1. InAuZrTe₃ (010) surface (space group Cmcm, orthorhombic), 14.9 Å thick film: PET-OMat-S (machine-learned potential) surface energy σ 0.0 J/m^2
2. Ag₂SnS₂Te (space group Cmc2₁, orthorhombic): GAM average electron effective mass 0.12 m_0